DFT results

* tetragonal yttrium nickel cadmium silicide YNiCdSi₂ [#119], lattice fixed to that of YNiZnSi₂: PBEsol electronic DOS in a window of about ±0.2 eV centered on the Fermi energy 0.222 states/eV per atom
* GaAlP2 [P3m1]: r2SCAN unit-cell edge length a 3.852 Å, lattice parameter c 6.344 Å, volumetric mass density 3.232 g/cm^3, average nearest-neighbor distance 2.363 Å, minimum first-shell coordination distance d_min of Ga 2.365 Å, longest center-to-vertex distance in the Ga coordination polyhedron 2.371 Å
* cubic yttrium germanide YGe₃ [#221]: LDA V/N 19 Å³ per atom
* ScTaAl4 [F-43m]: HSE06 lowest q = 0 optical phonon frequency ν_opt (minus sign if imaginary) 136.7 1/cm